DFT results

Compound; Case; Functional; Remark; Result
(2×2)-O_hcp/Ru(0001) at θ_O = 0.25; "C atom (bonded to 2 H, C and Ru; one of 2 alike) of intact adsorbed tricarbonyl(2,3-dimethylbutadiene)ruthenium, coverage 0.99 × 10¹⁴ cm⁻²"; PBEsol ΔSCF on r²SCAN+rVV10 geometries; "its lab check passed, but had no case like this; at best metastable, as a reacted form is lower"; core-level C 1s binding energy (from the Fermi level, calibrated to one measured line) 283.83 eV
α-cristobalite SiO2(101) with 4.9 single silanols per nm²; "C atom (in CF2; bonded to 2 F, and to O and Si of the surface) of reacted CF2 (turned into CHF2O (with OH from the slab, on Si)), coverage 0.61 per nm²"; HSE06 ΔSCF on r²SCAN+rVV10 geometries; "its lab check passed, but had no case like this; other products may be lower"; core-level C 1s binding energy (from the vacuum level of the adsorbate-free surface, calibrated to one measured line) 296.23 eV
bare CoSi2(111), ending in a Si-Co-Si trilayer; "C atom (bonded to H, 2 C and Mg; one of 3 alike) of intact adsorbed MgCp2, coverage 0.91 per nm²"; PBEsol ΔSCF on r²SCAN+rVV10 geometries; "its lab check passed, but had no case like this; partly dissociated, with a bond stretched by over 18%"; core-level C 1s binding energy (from the Fermi level, calibrated to one measured line) 284.63 eV
adsorbate-free Mo (110) facet; C atom (bonded to 3 H and C) of intact adsorbed EtSH, coverage 0.89 × 10¹⁴ cm⁻²; r²SCAN ΔSCF on r²SCAN+rVV10 geometries; "its lab check passed, but had no case like this; at best metastable, as a reacted form is lower; the hole is probably overscreened in this small cell; a charge-transfer final state, so the main line may lie higher"; core-level C 1s binding energy (from the Fermi level, calibrated to one measured line) 285.37 eV
amorphous HfO2 surface at a coverage of 6.7 OH per nm²; "C atom (bonded to 3 H and C; one of 4 alike) of intact adsorbed SiH3(NiPr2), coverage 0.84 × 10¹⁴ cm⁻²"; PBEsol ΔSCF on r²SCAN+rVV10 geometries; "its lab check passed, but had no case like this; one small patch, and a learned potential made the glass"; core-level C 1s binding energy (from the vacuum level of the adsorbate-free surface, calibrated to one measured line) 289.78 eV
clean (0001) face of Al2O3 in the alpha phase; "C atom (in C3H5O2; bonded to 2 O and C) of reacted EtCOOH (split into C3H5O2 (on Al) and H (on O)), coverage 0.73 × 10¹⁴ cm⁻²"; r²SCAN ΔSCF on r²SCAN+rVV10 geometries; "other products may be lower; less sure, as electrons probably drifted into a level that the hole pulls down"; core-level C 1s binding energy (from the vacuum level of the adsorbate-free surface, calibrated to one measured line) 293.79 eV